Calculated properties

| crystal | symmetry | method | remark | total magnetic moment per atom [μB per atom] |
|---|---|---|---|---|
| ZrOS | P3m1 | r2SCAN+D4 | - | 0.00 |
| tetragonal TlPb2BiO4 | P4/nmm, #129 | r2SCAN+rVV10 | - | 0.00 |
| MnVO3 | Pna21 | r2SCAN+U | - | 0.00 |
| tetragonal K2BiTaO6 | P4/mbm, #127 | DFT-r2SCAN | - | 0.00 |
| cubic Mg3NiO4 | Pm-3m, #221 | r2SCAN+U+rVV10 | - | 0.00 |
| cubic Ti2MnRh | Fm-3m, #225 | DFT-r2SCAN | - | 0.00 |
| CePt4Al4 | Cmme | DFT-r2SCAN | - | 0.00 |
| monoclinic Mn(OH)Br | C2/m, #12 | r2SCAN+rVV10 | - | 0.00 |
| orthorhombic CaB4O7 | Pmn21, #31 | DFT-HSE06 | - | 0.00 |
| hexagonal Zr3WOs3Si2 | P-62m, #189 | DFT-r2SCAN | - | 0.00 |
| Ce2Ni3RuAl2 | P3m1 | DFT-r2SCAN | - | 0.00 |
| cubic BaPtTe | P213, #198 | DFT-r2SCAN | - | 0.00 |
| triclinic Mn2VO5 | P-1, #2 | r2SCAN+U | - | 1.12 |
| trigonal LiCoScF6 | P312, #149 | r2SCAN+U | the magnetic order is undecided | 0.33 |
| NaOH | R3m | r2SCAN+rVV10 | - | 0.00 |
| tetragonal KN3 | I4/mcm, #140 | DFT-PBEsol | - | 0.00 |